Simulation summary

Calculations on Pt₉Cr₂Ti (space group P4/mmm, No. 123) with DFT (PBEsol) yield an E_form of -0.5 eV/atom.
Calculations on ZrGeO₄ (zirconium germanate) (space group C2/m, No. 12) with DFT (r2SCAN) yield a Zr-site bond length averaged over the 6 nearest neighbours of 2.107 Å.